First-principles data

With r2SCAN meta-GGA, we obtain for MgTeO4 [P2/c] an EFG tensor eigenvalue Vzz for Mg of -1.28 ×10²¹ V/m², a η of the EFG at Mg of 0.36, a modulus of the magnesium nuclear quadrupole coupling e²Qq/h of 6.17 MHz, a highest NQR transition frequency for Mg of 1.81 MHz, an EFG tensor eigenvalue Vzz for Te of -10.6 ×10²¹ V/m² and a η of the EFG at Te of 0.85.
With r2SCAN meta-GGA, we obtain for orthorhombic Y₂PtZn [No. 38] a mean net atomic charge of Y from Bader analysis of 1.62 e, a mean net atomic charge of Pt from Bader analysis of -2.15 e and a mean net atomic charge of Zn from Bader analysis of -1.10 e.